Calculations on Ru3Si in Fm-3m with PBEsol+DMFT yield a largest long-lived d-shell local moment in the paramagnetic state of 0.668 Bohr magnetons, a largest instantaneous d-shell magnetic moment of 1.658 Bohr magnetons and a quasiparticle mass enhancement factor m*/mb of 1.508.
Calculations on Fr2NiH4 in I4/mmm, tetragonal with PBEsol yield a reflectance at 589 nm of 12.62 %, a 589 nm refractive index of 2.062, an extinction coefficient k at 589 nm of 0.252, a 193 nm refractive index of 1.712 and an extinction coefficient k at 193 nm of 0.762.
With PBEsol, we obtain for MgCdHg2Se4 in P3m1, trigonal (-3% biaxial strain in the (0001) plane, other dimensions held) a strain energy of 19.83 meV per atom and an average in-plane stress (tensile positive) of -3.865 GPa.
With PET-OMAD-S (machine-learned potential), we obtain for Al5P2AsSb2 in Cm, monoclinic a volume per atom of 24.0 A^3/atom.
Calculations on ScVTa2O8 in P2 with SCAN+rVV10 yield a total magnetic moment per atom of 0.17 Bohr magnetons per atom.
With r2SCAN, we obtain for Ni2Ge in P-62m, hexagonal a volume per atom of 11.7 A^3/atom.
With HSE06+D3(BJ), we obtain for C32H34N2O2S2 in P-1 (at 1.5 GPa) (remark: doubtful: the cell isn't fully relaxed) an effective mass of electrons of 2.07 mₑ.
With r2SCAN, we obtain for BaPb2Te3 in P-3m1, trigonal (+1% biaxial strain in the (0001) plane, other dimensions held) a hole effective mass mh* harmonically averaged over directions of 0.356 mₑ, a median ħω of optical transitions of 3.175 eV, a strain energy of 1.712 meV per atom and an average in-plane stress (tensile positive) of 0.788 GPa.